Calculated properties

Formula & Method & Remark & Result \\
\hline
Co2FeSi (110) (Fm-3m)/SiGe (110) (F-43m) stack & r2SCAN+rVV10 & this method failed a lab check: work of separation & work of separation 3.03 J/m² \\
HfS2 (0001) (P-3m1)/RbPrSe2 (10-14) (R-3m) stack & r2SCAN+rVV10 & - & work of separation 0.321 J/m²; shortest distance across 3.40 Å; interface dipole 0.576 eV \\
SrMg2Sb2 (0001) (P-3m1)/HfS2 (0001) (P-3m1) stack & r2SCAN+rVV10 & - & work of separation 0.421 J/m²; shortest distance across 2.69 Å; interface dipole -0.968 eV \\
GaP (110) (F-43m)/NdSe2 (100) (P21/c) stack & r2SCAN+rVV10 & - & work of separation 0.364 J/m²; shortest distance across 2.30 Å; interface dipole -0.587 eV \\
Ni (111) (Fm-3m)/InGaN2 (010) (Pmc21) [wurtzite (10-10)] stack & r2SCAN+rVV10 & this method failed a lab check: work of separation & work of separation 2.58 J/m² \\
Im-3m Li(100) on I4/m Nb5Te4(110), fit 3 & r2SCAN+rVV10 & - & work of separation 0.983 J/m²; shortest distance across 2.61 Å; contact potential -1.00 eV \\
P21/m HfS3(001) on F-43m AlSb(110) & r2SCAN+rVV10 & - & work of separation 0.373 J/m²; shortest distance across 2.29 Å; interface dipole 0.697 eV \\
RuAl (100) (Pm-3m)/HfB2 (10-11) (P6/mmm) stack & r2SCAN+rVV10 & - & work of separation 5.64 J/m²; shortest distance across 2.04 Å; contact potential 0.154 eV \\
Sn (100) (I41/amd)/CoGe2 (111) (Cmce) stack, coincidence cell 3 & r2SCAN+rVV10 & - & work of separation 1.43 J/m²; shortest distance across 2.65 Å; contact potential -0.549 eV \\
CoSn (0001) (P6/mmm)/Au (111) (Fm-3m) stack & r2SCAN+rVV10 & - & work of separation 2.67 J/m²; shortest distance across 2.58 Å; contact potential -0.492 eV \\
Pm-3m NdCd(100) on P63/m Si3N4(10-10) & r2SCAN+rVV10 & this method failed a lab check: work of separation & work of separation 3.07 J/m² \\
HfN (100) (Fm-3m)/NiSi (001) (Pnma) stack & r2SCAN+rVV10 & - & work of separation 2.40 J/m²; shortest distance across 1.87 Å; contact potential -2.37 eV \\
I4/mcm Zr2Ni(101) on P212121 As2O5(101) & r2SCAN+rVV10 & this method failed a lab check: work of separation & work of separation 6.31 J/m² \\
ZnSe (111)A (F-43m)/RbSmO2 (10-14) (R-3m) stack & r2SCAN+rVV10 & - & work of separation 0.852 J/m²; shortest distance across 2.01 Å; interface dipole 2.88 eV \\
HfO2 (010) (Pbca)/ZrO2 (001) (P42/nmc) stack & r2SCAN+rVV10 & - & work of separation 3.68 J/m²; shortest distance across 2.00 Å; interface dipole 0.0411 eV \\
P63/mmc BaAgP(0001) on C2/c BiO2(111) & r2SCAN+rVV10 & - & work of separation 1.77 J/m²; shortest distance across 2.50 Å; interface dipole -4.91 eV \\
TiAlN2 (001) (P4/mmm) [rock salt (100)]/InSe (0001) (R3m) stack & r2SCAN+rVV10 & this method failed a lab check: work of separation & work of separation 0.945 J/m² \\
Cr2AlC (0001) (P63/mmc)/Au (111) (Fm-3m) stack, coincidence cell 2 & r2SCAN+rVV10 & - & work of separation 3.64 J/m²; shortest distance across 2.54 Å; contact potential -0.524 eV \\
CoGa3 (100) (P42/mnm)/W (100) (Im-3m) stack & r2SCAN+rVV10 & - & work of separation 4.49 J/m²; shortest distance across 2.45 Å; contact potential 0.179 eV \\
MgGeAs2 (110) (I-42d)/CuInSe2 (110) (I-42d) stack & r2SCAN+rVV10 & - & work of separation 1.30 J/m²; shortest distance across 2.35 Å; interface dipole -0.136 eV \\
P63mc AlN(10-10) on Cmc21 Al4CO4(110) & r2SCAN+rVV10 & - & work of separation 1.70 J/m²; shortest distance across 1.85 Å; interface dipole -0.573 eV \\
YPd3 (110) (Pm-3m)/CaMg2Bi2 (0001) (P-3m1) stack & r2SCAN+rVV10 & this method failed a lab check: work of separation & work of separation 2.31 J/m² \\
MnPt (101) (P4/mmm)/MoS2 (0001) (P63/mmc) stack & r2SCAN+rVV10 & this method failed a lab check: work of separation & work of separation 0.966 J/m² \\
I4/mmm CsAuCl3(001) on Fm-3m LiCl(100), fit 2 & r2SCAN+rVV10 & - & work of separation 0.184 J/m²; shortest distance across 2.50 Å; interface dipole -0.630 eV \\
Nb3B4 (101) (Immm)/LaPb3 (110) (Pm-3m) stack & r2SCAN+rVV10 & - & work of separation 2.52 J/m²; shortest distance across 2.63 Å; contact potential 0.686 eV \\
Ta(110) on HfO2(110) (polar orthorhombic hafnia structure) & r2SCAN+rVV10 & this method failed a lab check: a work of adhesion's change between two substrates & work of separation 2.35 J/m²; work of adhesion (at most twice the metal's surface energy) 2.35 J/m²; contact angle 100 degrees \\
Fm-3m Al(110) on P4132 Ta3Al2C(110) & r2SCAN+rVV10 & - & work of separation 3.30 J/m²; shortest distance across 2.59 Å; contact potential 0.201 eV \\
NiMnSb (111) (F-43m)/CoSi2 (111) (Fm-3m) stack & r2SCAN+rVV10 & - & work of separation 2.93 J/m²; shortest distance across 2.31 Å; contact potential -1.80 eV \\
SiO2 (001) (I-42d)/InGaSb2 (100) (P-4m2) [zincblende (110)] stack & r2SCAN+rVV10 & - & work of separation 0.447 J/m²; shortest distance across 1.81 Å; interface dipole 0.682 eV \\
ScAlN2 (110) (Pmc21) [wurtzite (10-10)]/InAs (110) (F-43m) stack & r2SCAN+rVV10 & - & work of separation 0.834 J/m²; shortest distance across 1.98 Å; interface dipole -1.95 eV \\
R-3m KLuS2(10-14) on Fm-3m PbSe(111) & r2SCAN+rVV10 & - & work of separation 0.369 J/m²; shortest distance across 3.01 Å; interface dipole -0.160 eV \\
Cmcm Fe3Al2Si4(001) on P63/mmc Ru(0001), fit 2 & r2SCAN+rVV10 & - & work of separation 4.80 J/m²; shortest distance across 2.26 Å; contact potential -0.476 eV \\